DFT results

Task: estimate the r²SCAN result for Au₈Ag₃Al₂(010) (space group #65) (14.9 Å thick film).
Answer: surface energy 1.10 J/m2

Q: What does r²SCAN give for N substituting for O (site 2 of 3) in Y₄S₃O₄ (space group #38) (site fraction 1/12)?
A: The substitution energy is 5.96 eV.